Calculated properties

Calculations on the (111) surface of Sn3GaPd2 in Pcca with r²SCAN yield a work function of 4.4 eV. Calculations on ilmenite-type ZnGeO3 with r²SCAN yield a shear modulus of 63 GPa and a Young's modulus of 169 GPa. With an optimally tuned hybrid with spin-orbit coupling, we obtain for Sn2TlRbO3 in P213 a calculated band gap of 2.7 eV. Calculations on the (001) surface of Cu5S3 in C2/m with PBEsol yield a surface energy of 0.3 J/m².